First-principles data

r²SCAN+rVV10 gives Dy:ZrO$_2$ in the antipolar Pbca phase, 12.5 cation% Dy, with compensating V_O on 3.12% of O sites (zero stress, one Zr$_{28}$Dy$_4$O$_{62}$ special quasirandom structure (SQS)) (remark: not checked against measurements; a more distorted form of the stress-free polar phase is lower) an energy relative to the polar Pca21 phase of -17.7 meV per formula unit.

r²SCAN+rVV10 gives the tetragonal polymorph of ZrO$_2$ (P42/nmc) with titanium replacing 12.5% of the host cations (zero stress, one Zr$_{28}$Ti$_4$O$_{64}$ special quasirandom structure (SQS)) (remark: this method missed its lab check) an energy relative to the polar Pca21 phase of 7.0 meV per formula unit.

DFT-r2SCAN gives cation–anion co-doped tetragonal Hf$_{0.5}$Zr$_{0.5}$O$_2$ (P42/nmc) with Al on 3.12% of cation sites and F on 1.56% of anion sites (zero stress, one Zr$_{16}$Hf$_{15}$AlO$_{63}$F special quasirandom structure (SQS)) (remark: the same calculation in r2SCAN+rVV10 missed its lab check; the tetragonal cell has distorted in this method) an energy relative to the polar Pca21 phase of 39.9 meV per formula unit.

DFT-r2SCAN gives tetragonal (P42/nmc) Hf0.25Zr0.75O2 with uncompensated vacancies on 4.69% of the O sites (stress-free, one quasi-random Zr24Hf8O61 cell) (remark: the same calculation in r2SCAN+rVV10 missed its lab check) an energy relative to the polar Pca21 phase of 31.0 meV per formula unit.

DFT (LDA) gives the antipolar Pbca phase of ZrO$_2$ with 3.12% cation-site Nb and 1.56% anion-site N substitution (zero stress, one Zr$_{31}$NbO$_{63}$N special quasirandom structure (SQS)) (remark: not checked against measurements) an energy relative to the polar Pca21 phase of -9.8 meV per formula unit.

DFT (LDA) gives antipolar orthorhombic (Pbca) HfO2 with Sb on 18.8% of the cation sites and compensating vacancies on 4.69% of the O sites (stress-free, one quasi-random Hf26Sb6O61 cell) (remark: not checked against measurements; a more distorted form of the stress-free antipolar phase is lower) an energy relative to the polar Pca21 phase of 7.6 meV per formula unit.

HSE06 on r²SCAN+rVV10 geometries gives the tetragonal polymorph of HfO$_2$ (P42/nmc) with 12.5% of its cation sites taken by Sc and 12.5% by Ta (zero stress, one Hf$_{24}$Sc$_4$Ta$_4$O$_{64}$ special quasirandom structure (SQS)) (remark: the same calculation in r2SCAN+rVV10 missed its lab check; the tetragonal cell is distorted, and is tetragonal only on average) an energy relative to the polar Pca21 phase of 57.6 meV per formula unit.

HSE06 on r²SCAN+rVV10 geometries gives Pbcn-phase HfO$_2$ with In and Nb substituting 3.12% and 3.12% of the cations, respectively (zero stress, one Hf$_{30}$InNbO$_{64}$ special quasirandom structure (SQS)) (remark: not checked against measurements) an energy relative to the polar Pca21 phase of -13.9 meV per formula unit.

DFT-r2SCAN predicts that nonpolar orthorhombic Pbcn HfO$_2$ co-doped with 6.25 cat.% Al and 3.12 cat.% Si and charge-compensated by vacancies on 1.56% of the oxygen sites (zero stress, one Hf$_{29}$Al$_2$SiO$_{63}$ special quasirandom structure (SQS)) (remark: not checked against measurements) has an energy relative to the polar Pca21 phase of 16.9 meV per formula unit.

DFT-PBEsol gives tetragonal (P42/nmc) HfO2 with Si on 6.25% of the cation sites, with the dopants filling adjacent cation planes in turn, normal to the polar phase's b axis (stress-free, Hf30Si2O64 cell) (remark: the same calculation in r2SCAN+rVV10 missed its lab check) an energy relative to the polar Pca21 phase of -27.2 meV per formula unit.

DFT-PBEsol predicts that cerium-doped Hf$_{0.25}$Zr$_{0.75}$O$_2$, antipolar orthorhombic phase (Pbca), dopant concentration 3.12% of cation sites (zero stress, one Zr$_{24}$Hf$_7$CeO$_{64}$ special quasirandom structure (SQS)) (remark: not checked against measurements) has an energy relative to the polar Pca21 phase of -11.2 meV per formula unit.

DFT-PBEsol gives Sm-doped monoclinic Hf$_{0.5}$Zr$_{0.5}$O$_2$ (P21/c) with Sm on 18.8% of cation sites and charge-compensating vacancies on 4.69% of O sites (zero stress, one Hf$_{13}$Zr$_{13}$Sm$_6$O$_{61}$ special quasirandom structure (SQS)) (remark: not checked against measurements; the polar phase is strongly distorted; a more distorted form of the stress-free polar phase is lower) an energy relative to the polar Pca21 phase of -19.9 meV per formula unit.

DFT (LDA) predicts that vacancy-compensated N-doped HfO$_2$ in the antipolar Pbca phase (anion sites 6.25% N, O sites 3.12% vacant) (Hf$_{32}$O$_{58}$N$_4$ supercell, cell shape and volume relaxed to zero stress) (remark: not checked against measurements) has an energy relative to the polar Pca21 phase of -0.5 meV per formula unit.

r²SCAN+rVV10 predicts that monoclinic (P21/c) ZrO2 with Sn on 12.5% of the cation sites (stress-free, one quasi-random Zr28Sn4O64 cell) (remark: not checked against measurements) has an energy relative to the polar Pca21 phase of -24.3 meV per formula unit.

DFT (LDA) predicts that antipolar o-HfO$_2$ (Pbca) containing 12.5% Y and 6.25% Ge on a cation basis plus compensating V_O on 3.12% of the O sublattice (zero stress, one Hf$_{26}$Y$_4$Ge$_2$O$_{62}$ special quasirandom structure (SQS)) (remark: not checked against measurements) has an energy relative to the polar Pca21 phase of -3.0 meV per formula unit.

DFT-PBEsol predicts that tetragonal (P42/nmc) ZrO2 with Nb on 12.5% of the cation sites and N on 6.25% of the anion sites (stress-free, one quasi-random Zr28Nb4O60N4 cell) (remark: the same calculation in r2SCAN+rVV10 missed its lab check) has an energy relative to the polar Pca21 phase of 26.3 meV per formula unit.

DFT (LDA) gives O-deficient t-ZrO$_2$ (P42/nmc) with 4.69% of O sites vacant and uncompensated (Zr$_{32}$O$_{61}$ supercell, cell shape and volume relaxed to zero stress) (remark: the same calculation in r2SCAN+rVV10 missed its lab check) an energy relative to the polar Pca21 phase of -1.7 meV per formula unit.

r²SCAN+rVV10 gives tetragonal (P42/nmc) Hf0.75Zr0.25O2 with uncompensated vacancies on 4.69% of the O sites (stress-free, one quasi-random Hf24Zr8O61 cell) (remark: this method missed its lab check) an energy relative to the polar Pca21 phase of 54.1 meV per formula unit.

HSE06 on r²SCAN+rVV10 geometries gives Pbcn-phase HfO$_2$ with Al and Nb substituting 6.25% and 6.25% of the cations, respectively (zero stress, one Hf$_{28}$Al$_2$Nb$_2$O$_{64}$ special quasirandom structure (SQS)) (remark: not checked against measurements) an energy relative to the polar Pca21 phase of -33.7 meV per formula unit.

r²SCAN+rVV10 predicts that Ga:Hf$_{0.5}$Zr$_{0.5}$O$_2$ in the antipolar Pbca phase, 12.5 cation% Ga, with compensating V_O on 3.12% of O sites (zero stress, one Hf$_{14}$Zr$_{14}$Ga$_4$O$_{62}$ special quasirandom structure (SQS)) (remark: not checked against measurements) has an energy relative to the polar Pca21 phase of 15.2 meV per formula unit.

DFT-r2SCAN gives antipolar o-Hf$_{0.5}$Zr$_{0.5}$O$_2$ (Pbca) containing 3.12% La and 3.12% Y on a cation basis plus compensating V_O on 1.56% of the O sublattice (zero stress, one Hf$_{15}$Zr$_{15}$LaYO$_{63}$ special quasirandom structure (SQS)) (remark: not checked against measurements) an energy relative to the polar Pca21 phase of -11.5 meV per formula unit.

r²SCAN+rVV10 predicts that non-polar orthorhombic (Pbcn) HfO2 with Bi on 6.25% of the cation sites and compensating vacancies on 1.56% of the O sites (stress-free, one quasi-random Hf30Bi2O63 cell) (remark: not checked against measurements) has an energy relative to the polar Pca21 phase of 62.2 meV per formula unit.

DFT-r2SCAN gives Te-doped Pbcn HfO$_2$ (3.12 cat.% Te) (zero stress, one Hf$_{31}$TeO$_{64}$ special quasirandom structure (SQS)) (remark: not checked against measurements) an energy relative to the polar Pca21 phase of 25.6 meV per formula unit.

DFT-r2SCAN predicts that O-deficient Ge-doped monoclinic ZrO$_2$ (P21/c), 3.12% of cations replaced by Ge and 3.12% of O sites vacant without charge compensation (zero stress, one Zr$_{31}$GeO$_{62}$ special quasirandom structure (SQS)) (remark: not checked against measurements) has an energy relative to the polar Pca21 phase of -40.0 meV per formula unit.